Computed values

a search for hops corrected in HSE06 (with a learned potential, which alone relaxed some or all structures) run on Ba2BiCoO6 (I4/mmm), ion: O, by: vacancy, directions: 3 (remark: here with no correction for the supercell's size) finished: HSE06 migration energy for three-dimensional vacancy-mediated O diffusion = 0.80 eV